{"formula": "SbNbF₈", "sg": "C2/m, no. 12", "xc": "PBE+D3(BJ)", "unit cell dimension a [Å]": 8.978, "cell length b [Å]": 4.202, "D_calc [g/cc]": 4.070, "mean nearest-neighbour distance [Å]": 1.972, "interaxial angle β in the conventional cell [°]": 118.2}
{"formula": "Y₂Sc₅InN₈", "sg": "Cmmm, no. 65", "xc": "DFT-r2SCAN", "unit cell dimension a [Å]": 6.579, "cell length b [Å]": 9.224, "cell length c [Å]": 6.581, "D_calc [g/cc]": 5.235, "mean nearest-neighbour distance [Å]": 2.283, "d_min(Y–first shell) [Å]": 2.325}
{"formula": "Cd₄Hg₂SeTe₅", "sg": "P3m1, no. 156", "case": "ε_biax = +1.2% in the (0001) plane", "xc": "DFT-PBEsol", "unit cell dimension a [Å]": 4.608, "cell length c [Å]": 22.06, "D_calc [g/cc]": 6.418, "mean nearest-neighbour distance [Å]": 2.786, "d_min(Se–first shell) [Å]": 2.677, "maximum first-shell Se–neighbour separation r_max [Å]": 2.740}
{"formula": "CuAsF4", "sg": "Cmmm", "case": "at 3 GPa", "xc": "DFT-PBEsol", "unit cell dimension a [Å]": 6.647, "cell length b [Å]": 6.910, "cell length c [Å]": 3.339, "D_calc [g/cc]": 4.645, "mean nearest-neighbour distance [Å]": 2.053, "d_min(As–first shell) [Å]": 1.999}